DFT results

## LiCeCu2P2 (space group P-3m1, #164), (11-20) facet, 5.9 Å thick layer
PBEsol results
electron work function: 3.65 eV

## Nb8Ru (space group I4/mmm, #139), (101) facet, 12.3 Å thick layer
GAM results
electron work function: 3.54 eV

## Fe5Co4 (space group I4/mmm), (100) surface, 8.4 Å film
PBEsol results
electron work function: 4.21 eV

## CaBi (space group P63/mmc, #194), (10-10) facet, 16.8 Å thick layer
HSE06 results
remark: doubtful
electron work function: 2.91 eV

## MgAg3ZnGa (space group P21/m, #11), (100) facet, 14.8 Å thick layer
r2SCAN+SOC results
electron work function: 4.11 eV

## La4AgIn (space group P4/mmm, #123), (110) facet, 5.5 Å thick layer
r²SCAN results
electron work function: 3.14 eV

## BaRh2GeP, (100)-oriented slab, around 8 angstroms thick, outermost rhodium swapped out for iridium
GAM results
electron work function: 3.72 eV

## VHf2TaC4 (space group R-3m, #166), (11-20) facet, 4.7 Å thick layer
r²SCAN results
electron work function: 3.89 eV

## Mn2Ge (space group P63/mmc), (10-10) surface, 3.6 Å film
HSE06 results
remark: doubtful
electron work function: 4.23 eV

## MoSi3C4 (space group Cm), (010) surface, 6.1 Å film
MS-PBEl results
electron work function: 4.34 eV

## Co2Ni (space group I41/amd, #141), (001) facet, 5.2 Å thick layer
PBEsol+SOC results
electron work function: 4.83 eV

## Pu2Pt (space group Pnma, #62), (001) facet, 4.6 Å thick layer
PBEsol results
electron work function: 2.73 eV

## Pd3Ni (space group I4/mmm, #139), (100) facet, 7.6 Å thick layer
PBEsol results
electron work function: 5.15 eV

## NiAuIn2 (space group P-3m1, #164), (11-20) facet, 8.3 Å thick layer
AM05 results
electron work function: 4.01 eV

## VCuAl (space group P4/nmm), (001) surface, 8.4 Å film
PBEsol results
electron work function: 4.57 eV

## YCu4Zn2 (space group I4/mmm, #139), (100) facet, 15.9 Å thick layer
N12 results
electron work function: 3.81 eV